First-principles data

Task: estimate the HSE03 result for TiAg (Pmma).
Answer: net magnetic moment 0.75 μB per atom

Task: estimate the r2SCAN+SOC result for YMnSi (P4/nmm, tetragonal).
Answer: net magnetic moment 0.66 μB per atom

Task: estimate the r2SCAN result for Mn2Fe2HfZrSi4 (C222) (+1.8% shear strain between [010] and [001]).
Answer: net magnetic moment 0.97 μB per atom

Task: estimate the revPBE0 result for MgCdVO$_{4}$ (Cm, monoclinic).
Answer: net magnetic moment 0.14 μB per atom

Task: estimate the LDA result for CdI2-type vanadium diiodide (P$\bar{3}$m1, trigonal).
Answer: net magnetic moment 1.00 μB per atom

Q: What does HISS give for TiTaCd$_{2}$ (P4/mmm, tetragonal)?
A: The net magnetic moment is 0.27 μB per atom.

Task: estimate the LDA result for manganese aluminum boride MAB phase.
Answer: net magnetic moment 0.00 μB per atom

Q: What does PBEsol give for CrMoPt8 (P4/m)?
A: The net magnetic moment is 0.14 μB per atom.

Task: estimate the HSE06 result for Mn$_{3}$Co$_{4}$Ge (I4/mmm, tetragonal) (under biaxial strain of +1.6% in the (100) plane, other dimensions fixed).
Answer: net magnetic moment 2.26 μB per atom

Q: What does HSE06 give for W$_{2}$MnSe$_{4}$Te$_{2}$ (P3m1, trigonal) (remark: not the ground state)?
A: The net magnetic moment is 0.35 μB per atom.

Task: estimate the optB88-vdW result for CdHg$_{2}$MnS$_{4}$ (Cm, monoclinic) (remark: not the ground state).
Answer: net magnetic moment 0.62 μB per atom

Q: What does PBEsol+SOC give for Ni3Au3Pd2 (C222)?
A: The net magnetic moment is 0.23 μB per atom.

Q: What does vdW-DF2 give for D022 VPd3 (I4/mmm)?
A: The net magnetic moment is 0.23 μB per atom.

Q: What does HSEsol give for LaTi2Ga2 (I4/mmm)?
A: The net magnetic moment is 0.53 μB per atom.

Q: What does SOGGA give for CrMn2Ga (Fm-3m) (+2.4% biaxial strain in the (001) plane) (remark: doubtful)?
A: The net magnetic moment is 0.25 μB per atom.

Task: estimate the rev-vdW-DF2 result for Ni$_{2}$AuCu (C2/m, monoclinic).
Answer: net magnetic moment 0.19 μB per atom

Q: What does PBEsol give for GdIr2Ga2 (I4/mmm)?
A: The net magnetic moment is 1.42 μB per atom.

Q: What does PBEsol give for ZrFeCo$_{4}$ (F$\bar{4}$3m, cubic)?
A: The net magnetic moment is 1.25 μB per atom.

Q: What does r2SCAN+SOC give for ErPdSb (F-43m)?
A: The net magnetic moment is 0.95 μB per atom.

Task: estimate the r2SCAN+rVV10 result for FeC2N2S2 (P-1) (remark: doubtful).
Answer: net magnetic moment 0.00 μB per atom

Q: What does WC give for Na$_{2}$TiCrSe$_{4}$ (P2/m, monoclinic)?
A: The net magnetic moment is 0.50 μB per atom.

Q: What does HSE06 give for CoNi$_{4}$ (Immm, orthorhombic)?
A: The net magnetic moment is 1.13 μB per atom.

Q: What does r2SCAN+SOC give for VNi$_{5}$ (P4/mmm, tetragonal)?
A: The net magnetic moment is 0.47 μB per atom.

Q: What does PBEsol give for Y$_{2}$MnV$_{3}$Al$_{4}$C$_{2}$ (Fmmm, orthorhombic) (remark: not the ground state)?
A: The net magnetic moment is 0.16 μB per atom.

Q: What does r2SCAN give for Fe$_{2}$Zn$_{2}$OSe$_{3}$ (C222, orthorhombic)?
A: The net magnetic moment is 0.00 μB per atom.

Q: What does PBEsol give for Ag3PdNi (P2/m) (at 16 GPa)?
A: The net magnetic moment is 0.01 μB per atom.

Task: estimate the r2SCAN+rVV10 result for Sr$_{2}$MnTeO$_{6}$ (I4/m, tetragonal) (remark: not the ground state).
Answer: net magnetic moment 0.50 μB per atom

Experimentally, Fe2CoGa (L2_1, Fm-3m) has a saturation moment per atom of 1.27 μB.
Task: estimate the PBEsol result for inverse Heusler Fe$_{2}$CoGa.
Answer: net magnetic moment 1.24 μB per atom

Task: estimate the r2SCAN result for IrRuPt2O8 (Immm) (remark: doubtful: the cells may be in different spin or electronic states, so their differences needn't come from the stated change).
Answer: net magnetic moment 0.23 μB per atom

Q: What does revM11 give for K$_{2}$CrOCl$_{5}$ (Cm, monoclinic)?
A: The net magnetic moment is 0.11 μB per atom.

Q: What does PBEsol+SOC give for Ti$_{3}$WO$_{8}$ (Immm, orthorhombic)?
A: The net magnetic moment is 0.09 μB per atom.

Q: What does LDA (VWN) give for Cs$_{2}$SrMnI$_{2}$Br$_{4}$ (I4/mmm, tetragonal)?
A: The net magnetic moment is 0.50 μB per atom.